DFT results

PBEsol run on tetragonal SrCu2O2 (I41/amd) finished: theoretical E_gap = 1.76 eV [measured: band gap = 3.3 eV (tetragonal, direct)]